DFT results

ScBi2AlO6 (scandium bismuth aluminum oxide) (R3) | MACE-MPA-0 (machine-learned potential) | volume per atom 13 A^3/atom